Calculated properties

| Crystal | Functional | Remark | Standard deviation across sites of the minimum activation energy for a single vacancy jump, in the +2 charge state [eV] |
|---|---|---|---|
| missing oxygen atom in an amorphous InGaZnO4 network quenched at 3 K/ps | HSE06 | a learned potential made the glass; not checked against measurements | 0.40 |